First-principles data

- formation of [LaF(H2O)8]²⁺ from [La(H2O)9]³⁺ and F⁻ in aqueous solution with release of H2O: r²SCAN-D4/SMD//B3LYP-D4 with 12 explicit outer waters (remark: the same calculation in ωB97M-V/SMD missed its lab check; the method's mean absolute error on like measurements is 1.9 log units) log10 of the stability constant at 25 °C 3.2
- F adlayer on IrSi(011) with Si termination, indexed with b < a < c, 1.57 nm² of surface per periodic cell: r²SCAN+rVV10//rev-vdW-DF2 (remark: not checked against measurements; the surface itself rearranges; lies above a mixture of thinner and denser layers in rev-vdW-DF2; may be far too high, as forms that rebuild the surface were set aside) average formation energy per adsorbed species at 10.2 per square nanometre, relative to F2 in the gas phase -3.80 eV
- gas-phase reaction AlMe2(NHiPr) → AlHMe2 + HN=CMe2: CCSD(T)//PBE0-D3(BJ) (remark: not checked against measurements) enthalpy change of the reaction at 298 K 176.2 kJ mol⁻¹
- F-terminated wurtzite ZnO(10-10) with 11.9 F/nm², ligand transfer F* + HBr → Br* + HF, which hands Br to a top Zn atom (originally bonded to 4 F and 1 O), simulation cell with a 1.34 nm² cross-section parallel to the surface: HSE06-D3(BJ)//r²SCAN+rVV10 (remark: r2SCAN+rVV10 missed its lab check on barriers; a higher saddle may lie on the way; the saddle covers only a later part of the step; the surface is metastable, as it has a lower form) barrier height measured from the adsorbed state 0.08 eV, ETS − E_separated reactants -0.30 eV, max_(i<j) (Ej − Ei) along the reaction path, including desorption 0.17 eV
- amorphous HfO2 film surface with an areal OH density of 6.7/nm², reaction O-[C3H9Si]* + Ru(EtCp)2 → O-Ru(EtCp)* + [C3H9Si]EtCp (Ru(EtCp)2 = bis(ethylcyclopentadienyl)ruthenium) at a full inhibitor layer of (dimethylamino)trimethylsilane (bound by SiMe3(NMe2) + H* → SiC3H9* + C2H7N; 2.5 per nm²), less one molecule per cell,, 1.19 nm² supercell, gas pressure 10 Pa: transition-state theory on ωB97M-V//r²SCAN+rVV10 (remark: not checked against measurements; a higher saddle may lie on the way; an unconfirmed saddle; one patch of a glass that a learned potential made; with estimated vibrations) log10 of the site-normalised net rate (s⁻¹) at 150 °C, parallel reactions not considered -45.7, log10 of the site-normalised net rate (s⁻¹) at 250 °C, parallel reactions not considered -37.2, log10 of the site-normalised net rate (s⁻¹) at 350 °C, parallel reactions not considered -31.6
- iridium thermal ALD on Ir(111), precursor IrH(CO)4, second reactant O3, third reactant H2, doses: 10 Pa for 2 s then 100 Pa for 10 s then 100 Pa for 10 s, with 5 s purges: a mean-field microkinetic model on RPBE//rev-vdW-DF2 (worse than guessing on published processes) (remark: this model missed its lab check; the model has no sink for the precursor's carbon, so any that stays limits growth; no sign that the precursor is stable; saturation is unsure, as dense layers rebuild the surface) ALD process window, max. temperature (50–400 °C scanned) 75 °C
- clean ruthenium (0001) surface, reaction [C4H9N]H* + Hf(NMe2)4 → [C4H9N]Hf(NMe2)3* + HNMe2 (Hf(NMe2)4 = tetrakis(dimethylamido)hafnium) at a full inhibitor layer of butylamine (bound by BuNH2 → C4H10N* + ½ H2; 2.5 per nm²), 1.57 nm² supercell, gas pressure 10 Pa: transition-state theory on optB88-vdW//r²SCAN+rVV10 (remark: not checked against measurements; an unconfirmed saddle; with estimated vibrations) activation energy for reaction out of the adsorbed state from the Arrhenius equation at 250 °C 0.94 eV, log10[k(250 °C)/s⁻¹] for the adsorbed precursor state reacting -0.4, base-10 logarithm of the reverse rate coefficient in s⁻¹ at 250 °C 9.9, log10 of the reaction probability at 250 °C -8.8
- Cu (space group Fm-3m, no. 225), cleavage fracture on a (111) plane decorated with Cd_Cu substitutional defects, Cd at the cleaved surface after relaxation, Cd areal density 4.52 nm⁻², i.e. 1 per 4 in-plane primitive cells, uncharged cell, interlayer spacing 2.06 Å at the cut: DFT-r2SCAN work function Φ (of the face with Cd) 4.43 eV
- wurtzite AlN with 8.33% Zn and 8.33% Si on the cation sublattice, film orientation (0001), -2% biaxial strain, Al40Zn4Si4N48 simulation cell, one quasi-random structure: DFT-r2SCAN (remark: the same calculation in r2SCAN+rVV10 missed its lab check) kt² 2.8 %
- gaseous MgClI, name: chloroiodomagnesium: B2GP-PLYP-D3(BJ)//ωB97X-D3(BJ) (remark: not checked against measurements) adiabatic IE 9.63 eV, electron affinity at the fixed neutral geometry 0.48 eV, EA (adiabatic) 1.16 eV, anion vertical detachment energy 1.89 eV
- surface reaction Mo(PF3)3_ads → Mo(PF3)2_ads + PF3_ads over Mo(110): RPBE//rev-vdW-DF2 (remark: this method puts whole depositions too far uphill) reaction energy for separately adsorbed reactants and products -1.03 eV
- Si0.5Ge0.5(100)-(2×1), with one H on each dimer atom, etch step H(g) → H (on its neighbour Si), with the surface's Ge-Si parted (the first reaction of H• near the Ge-Si back bond of (*Si)2GeH2; once the site has reacted with 1 H2), at a site where one Si atom starts bonded to Si at 2.36, Ge at 2.38, Ge at 2.39, Ge at 2.40 Å, 1.22 nm² cell: r²SCAN+rVV10 (remark: not checked against measurements; one random arrangement of the alloy) reaction energy referenced to the separated reactants -1.02 eV
- gas-phase dissociative electron attachment e⁻ + InMe(SiH3) → InMe + SiH3⁻: CCSD(T)//ωB97X-D3(BJ) (remark: not checked against measurements) 0 K thermochemical limit for the reaction -0.36 eV
- the gas-phase dissociative electron attachment e⁻ + TiF2(OH) → TiF(OH) + F⁻: CCSD(T)//ωB97X-D3(BJ) (remark: not checked against measurements) 0 K thermochemical limit for the reaction 3.14 eV
- a-In-Ga-O (In:Ga = 1:1) containing an O_i defect, at a site where it rests at charge 0 as a peroxide ion, with O bonded to Ga at 1.93 Å, and O bonded to Ga at 1.87 Å, Ga at 1.91 Å, Fermi level at the conduction band minimum, against ½O2: DD-PBE0 (remark: a learned potential made the glass; not checked against measurements, and a related check on crystals missed; one site in one model) energy required to form the defect in charge state 0 1.37 eV, energy required to form the defect in charge state -2 -1.38 eV
- an isolated pair of neutral In and Os atoms, lowest electronic state found, head-on collision, by centre-of-mass energy: scalar-relativistic PBE0 (remark: not checked against measurements) distance of closest approach at 300 eV 0.987 angstrom, distance of closest approach at 1000 eV 0.744 angstrom, distance of closest approach at 3000 eV 0.548 angstrom